compound & space group & method & theoretical bandgap energy [eV] \\
\hline
Cd6GaCr16GeAsS31 & Cm & HSE & 1.02 \\
α-MnMoO4 & C2/m & HSE & 3.34 \\
SrSc₂O₂ & No. 59 & r²SCAN & 0.00 \\
TiNb₂O₆ & No. 136 & r²SCAN+U+rVV10 & 0.00 \\
AgGa2As & P1 & r²SCAN+rVV10 & 0.00 \\
BaSr₂MnPHF₄ & No. 160 & HSE & 2.67 \\
NiN2O2F4 & C2/m & HSE & 2.44 \\
Mn₂TaGa & No. 123 & r²SCAN & 0.00 \\